DFT results

Ti6CoSe2 [P-62m] by MACE-MPA-0 (machine-learned potential) -> volume 15.5 Å³/atom
GeBiSe3 [P-31m] by evGW0@r2SCAN -> calculated band gap 1.07 eV
D022 VPd3, +3% [100]/[001] shear strain by MEAM (force field) -> lowest optical phonon at the zone centre (negative if imaginary) 149.8 cm⁻¹
InGa5As6 [P31m], +1.5% uniaxial deformation along [11-20] by MACE-MPA-0 (machine-learned potential) -> volume 24.9 Å³/atom